Computed values

r2SCAN gives AcCrPoO6 [P-31c, trigonal] a V_zz at the Cr nucleus of 0.71 ×10²¹ V/m², an electric field gradient asymmetry η at the chromium nucleus of 0.60, a magnitude of e²qQ/h at the Cr site of 2.58 MHz, a max. NQR freq. (Cr) of 1.36 MHz, a V_zz at the Ac nucleus of -24.6 ×10²¹ V/m² and an electric field gradient asymmetry η at the actinium nucleus of 0.05.
r2SCAN predicts that Na3Ca3ReO8 [R-3m, rhombohedral] has a V_zz at the Na nucleus of 1.16 ×10²¹ V/m², an electric field gradient asymmetry η at the sodium nucleus of 0.69, a magnitude of e²qQ/h at the Na site of 2.92 MHz, a max. NQR freq. (Na) of 1.57 MHz, a V_zz at the Ca nucleus of -6.46 ×10²¹ V/m² and an electric field gradient asymmetry η at the calcium nucleus of 0.78.
r2SCAN+U gives LiFe4CrO8 [C2/m] a V_zz at the Li nucleus of 0.077 ×10²¹ V/m², an electric field gradient asymmetry η at the lithium nucleus of 0.40, a magnitude of e²qQ/h at the Li site of 0.074 MHz, a max. NQR freq. (Li) of 0.038 MHz, a V_zz at the Cr nucleus of 2.41 ×10²¹ V/m² and an electric field gradient asymmetry η at the chromium nucleus of 0.06.
r2SCAN gives LiAu6In [P-6m2, hexagonal] a V_zz at the Li nucleus of -0.04 ×10²¹ V/m², a V_zz at the In nucleus of 0.79 ×10²¹ V/m², an electric field gradient asymmetry η at the indium nucleus of 0.00, a magnitude of e²qQ/h at the In site of 14.8 MHz and a max. NQR freq. (In) of 2.46 MHz.
r2SCAN gives SrRu2Al2B [P4/mmm, tetragonal] a V_zz at the B nucleus of 1.84 ×10²¹ V/m², an electric field gradient asymmetry η at the boron nucleus of 0.00, a magnitude of e²qQ/h at the B site of 1.81 MHz and a max. NQR freq. (B) of 0.904 MHz.
r2SCAN gives TaNbCrMn [P4mm, tetragonal] a V_zz at the Ta nucleus of 0.86 ×10²¹ V/m², an electric field gradient asymmetry η at the tantalum nucleus of 0.00, a magnitude of e²qQ/h at the Ta site of 65.9 MHz, a max. NQR freq. (Ta) of 14.1 MHz, a V_zz at the Nb nucleus of -0.32 ×10²¹ V/m² and an electric field gradient asymmetry η at the niobium nucleus of 0.00.
r2SCAN+rVV10 predicts that BaAg8Se6 [R-3, rhombohedral] has a V_zz at the Ba nucleus of -4.46 ×10²¹ V/m², an electric field gradient asymmetry η at the barium nucleus of 0.00, a magnitude of e²qQ/h at the Ba site of 25.4 MHz, a max. NQR freq. (Ba) of 12.7 MHz, a V_zz at the Se nucleus of -12.9 ×10²¹ V/m² and an electric field gradient asymmetry η at the selenium nucleus of 0.34.
r2SCAN predicts that CrCoRu [P2_1/m, monoclinic] has a V_zz at the Cr nucleus of -0.80 ×10²¹ V/m², an electric field gradient asymmetry η at the chromium nucleus of 0.04, a magnitude of e²qQ/h at the Cr site of 2.90 MHz, a max. NQR freq. (Cr) of 1.45 MHz, a V_zz at the Co nucleus of 1.13 ×10²¹ V/m² and an electric field gradient asymmetry η at the cobalt nucleus of 0.76.
r2SCAN gives Ti2NiGa3 [Pmm2, orthorhombic] a V_zz at the Ni nucleus of 2.99 ×10²¹ V/m², an electric field gradient asymmetry η at the nickel nucleus of 0.33, a magnitude of e²qQ/h at the Ni site of 11.7 MHz and a max. NQR freq. (Ni) of 5.96 MHz.
r2SCAN gives ZrTaO4 [P2_1/c, monoclinic] a V_zz at the Zr nucleus of 7.12 ×10²¹ V/m², an electric field gradient asymmetry η at the zirconium nucleus of 0.40, a magnitude of e²qQ/h at the Zr site of 30.3 MHz, a max. NQR freq. (Zr) of 8.83 MHz, a V_zz at the Ta nucleus of -7.86 ×10²¹ V/m² and an electric field gradient asymmetry η at the tantalum nucleus of 1.
r2SCAN predicts that Sr2RhPd3Ge4 [P-4m2] has a V_zz at the Sr nucleus of 1.00 ×10²¹ V/m², an electric field gradient asymmetry η at the strontium nucleus of 0.58, a magnitude of e²qQ/h at the Sr site of 7.34 MHz, a max. NQR freq. (Sr) of 1.19 MHz, a V_zz at the Rh nucleus of -1.91 ×10²¹ V/m² and an electric field gradient asymmetry η at the rhodium nucleus of 0.00.
r2SCAN predicts that Ir3Ga [I4/mmm, tetragonal] has a V_zz at the Ga nucleus of -0.49 ×10²¹ V/m², an electric field gradient asymmetry η at the gallium nucleus of 0.00, a magnitude of e²qQ/h at the Ga site of 2.04 MHz and a max. NQR freq. (Ga) of 1.02 MHz.